Computed values

* Na2CuNiF6 (P21/c): r2SCAN+U ΔE$_{f}$ -2.5 eV atom⁻¹
* Li$_{3}$TeS$_{3}$Cl (R3m): r2SCAN+rVV10 ΔE$_{f}$ -1.1 eV atom⁻¹
* MgAl$_{2}$S$_{4}$ (I-4): r²SCAN ΔE$_{f}$ -1.4 eV atom⁻¹
* CdTi$_{2}$Se$_{4}$ (Fd-3m): r²SCAN ΔE$_{f}$ -1.1 eV atom⁻¹
* Cs4Ge9 (I4mm): r²SCAN ΔE$_{f}$ -0.2 eV atom⁻¹
* NbPd$_{2}$ (Immm): r²SCAN ΔE$_{f}$ -0.4 eV atom⁻¹
* Fe$_{2}$OBr$_{4}$ (P1): PBE ΔE$_{f}$ -0.6 eV atom⁻¹
* Ca$_{3}$Ni$_{7}$B$_{2}$ (R-3m): PBE ΔE$_{f}$ -0.3 eV atom⁻¹
* Ca$_{2}$MgMn$_{2}$As$_{2}$O$_{2}$ (R-3m): r²SCAN ΔE$_{f}$ -1.5 eV atom⁻¹
* CaMg$_{3}$Te$_{4}$ (Pmn2$_{1}$): HSEsol ΔE$_{f}$ -1.1 eV atom⁻¹
* double perovskite Cs$_{2}$BiInCl$_{6}$: HSEsol ΔE$_{f}$ -1.5 eV atom⁻¹
* Ge$_{4}$P$_{3}$H$_{7}$ (R3): r²SCAN ΔE$_{f}$ 0.1 eV atom⁻¹
* AgF6Mn (P-1, No. 2): r2SCAN+U ΔE$_{f}$ -2.1 eV atom⁻¹
* La$_{2}$Mo$_{3}$O$_{12}$ (C222): PBE ΔE$_{f}$ -2.5 eV atom⁻¹ [expt.: La2Mo3O12 (monoclinic, C2/c): formation enthalpy -4324 kJ/mol]
* CsSeF$_{7}$ (R3): r²SCAN ΔE$_{f}$ -2.0 eV atom⁻¹
* Ca2ScAsO6 (R-3): HSE06 ΔE$_{f}$ -2.7 eV atom⁻¹